| Crystal | Case | Method | Remark | E_B(Zr 3d5/2) (adsorbate-free surface E_vac = 0, calibrated to one experimental line) [eV] |
|---|---|---|---|---|
| bare monoclinic ZrO2(-111) | surface Zr atom (bonded to 6 O, and to O of the adsorbate; 1.3 Å below the adsorbate-free surface's top heavy atom) beside intact adsorbed EtCOOH, coverage 0.75 per nm² | HSE06 ΔSCF on r2SCAN+rVV10 geometries | its lab check passed, but had no case like this; its calibration, in a metal, may not carry over; at best metastable, as a reacted form is lower; a bond of the surface opens; less sure for a transition metal in a compound | 186.87 |